Task: estimate the r2SCAN+rVV10 result for Nb₃SI₃Br₄ [P3m1].
Answer: layer strain upon isolation from the bulk 0.0 %, centre-to-centre layer separation in the crystal 6.54 Å and nearest atom-pair distance across the interlayer gap 3.80 Å

Q: What does r2SCAN+rVV10 give for Zr2GeSiTe2 [P-4m2]?
A: The layer strain upon isolation from the bulk is -0.6 %, the centre-to-centre layer separation in the crystal is 9.78 Å and the nearest atom-pair distance across the interlayer gap is 3.90 Å.

Q: What does r2SCAN+rVV10 give for Ni₅AlTe₂ [I4/mmm]?
A: The layer strain upon isolation from the bulk is -1.1 %, the centre-to-centre layer separation in the crystal is 9.77 Å and the nearest atom-pair distance across the interlayer gap is 3.97 Å.

Q: What does r2SCAN+rVV10 give for HgAlTeI [P3m1]?
A: The layer strain upon isolation from the bulk is 0.0 %, the centre-to-centre layer separation in the crystal is 9.68 Å and the nearest atom-pair distance across the interlayer gap is 3.88 Å.

Q: What does r2SCAN+rVV10 give for Pd₅BiSe₂ [I4/mmm]?
A: The layer strain upon isolation from the bulk is 0.0 %, the centre-to-centre layer separation in the crystal is 8.74 Å and the nearest atom-pair distance across the interlayer gap is 3.62 Å.

Q: What does r2SCAN+rVV10 give for CaSnS₂F [P4/nmm]?
A: The layer strain upon isolation from the bulk is -0.4 %, the centre-to-centre layer separation in the crystal is 14.02 Å and the nearest atom-pair distance across the interlayer gap is 3.46 Å.

Task: estimate the r2SCAN+rVV10 result for HfSiTe [P4/nmm].
Answer: layer strain upon isolation from the bulk -0.3 %, centre-to-centre layer separation in the crystal 10.00 Å and nearest atom-pair distance across the interlayer gap 4.01 Å

Task: estimate the r2SCAN+rVV10 result for GeB₂O₃F₂ [P31m].
Answer: layer strain upon isolation from the bulk 0.0 %, centre-to-centre layer separation in the crystal 4.56 Å and nearest atom-pair distance across the interlayer gap 2.93 Å

Q: What does r2SCAN+rVV10 give for Pd₃In₂Bi₂ [R3̄m]?
A: The layer strain upon isolation from the bulk is -0.5 %, the centre-to-centre layer separation in the crystal is 8.45 Å and the nearest atom-pair distance across the interlayer gap is 3.55 Å.

Task: estimate the r2SCAN+rVV10 result for Ti2Te3S [Pm].
Answer: layer strain upon isolation from the bulk -0.3 %, centre-to-centre layer separation in the crystal 6.60 Å and nearest atom-pair distance across the interlayer gap 3.81 Å

Task: estimate the r2SCAN+rVV10 result for Bi₃Te₄ [R3̄m].
Answer: layer strain upon isolation from the bulk -0.9 %, centre-to-centre layer separation in the crystal 13.22 Å and nearest atom-pair distance across the interlayer gap 3.75 Å

Task: estimate the r2SCAN+rVV10 result for Sn2Se3 [P-3m1].
Answer: layer strain upon isolation from the bulk -0.3 %, centre-to-centre layer separation in the crystal 9.46 Å and nearest atom-pair distance across the interlayer gap 3.70 Å

Task: estimate the r2SCAN+rVV10 result for AgTa₄S₈ [Pm].
Answer: layer strain upon isolation from the bulk 0.0 %, centre-to-centre layer separation in the crystal 13.16 Å and nearest atom-pair distance across the interlayer gap 3.47 Å

Q: What does r2SCAN+rVV10 give for Ba₈RhPt₃ [R3̄m]?
A: The layer strain upon isolation from the bulk is 0.0 %, the centre-to-centre layer separation in the crystal is 7.30 Å and the nearest atom-pair distance across the interlayer gap is 4.76 Å.

Q: What does r2SCAN+rVV10 give for Cu2PdTe6 [P-31m]?
A: The layer strain upon isolation from the bulk is -6.6 %, the centre-to-centre layer separation in the crystal is 5.13 Å and the nearest atom-pair distance across the interlayer gap is 3.29 Å.

Q: What does r2SCAN+rVV10 give for ordered Ta₂Se₀.₅S₀.₅ [P4mm]?
A: The layer strain upon isolation from the bulk is 0.0 %, the centre-to-centre layer separation in the crystal is 9.62 Å and the nearest atom-pair distance across the interlayer gap is 3.49 Å.

Task: estimate the r2SCAN+rVV10 result for YCI [C2/m].
Answer: layer strain upon isolation from the bulk 0.0 %, centre-to-centre layer separation in the crystal 10.45 Å and nearest atom-pair distance across the interlayer gap 4.18 Å

Q: What does r2SCAN+rVV10 give for Sn₅Te₆ [R3̄m]?
A: The layer strain upon isolation from the bulk is -0.3 %, the centre-to-centre layer separation in the crystal is 21.45 Å and the nearest atom-pair distance across the interlayer gap is 3.88 Å.

Task: estimate the r2SCAN+rVV10 result for HfPSe [P4/nmm].
Answer: layer strain upon isolation from the bulk -0.4 %, centre-to-centre layer separation in the crystal 9.17 Å and nearest atom-pair distance across the interlayer gap 3.81 Å

Task: estimate the r2SCAN+rVV10 result for TiTeS [P3m1].
Answer: layer strain upon isolation from the bulk 0.2 %, centre-to-centre layer separation in the crystal 6.31 Å and nearest atom-pair distance across the interlayer gap 3.83 Å

Q: What does r2SCAN+rVV10 give for SrZn [P6₃/mmc]?
A: The layer strain upon isolation from the bulk is 0.5 %, the centre-to-centre layer separation in the crystal is 7.87 Å and the nearest atom-pair distance across the interlayer gap is 4.57 Å.

Q: What does r2SCAN+rVV10 give for Ni₅SnTe₂ [I4/mmm]?
A: The layer strain upon isolation from the bulk is -0.2 %, the centre-to-centre layer separation in the crystal is 9.69 Å and the nearest atom-pair distance across the interlayer gap is 3.86 Å.

Q: What does r2SCAN+rVV10 give for Ba₂Pt [R3̄m]?
A: The layer strain upon isolation from the bulk is 0.0 %, the centre-to-centre layer separation in the crystal is 7.42 Å and the nearest atom-pair distance across the interlayer gap is 4.85 Å.

Q: What does r2SCAN+rVV10 give for Ba₃Sr₂Au₄Zn₂ [P3̄m1]?
A: The layer strain upon isolation from the bulk is 0.0 %, the centre-to-centre layer separation in the crystal is 19.63 Å and the nearest atom-pair distance across the interlayer gap is 4.34 Å.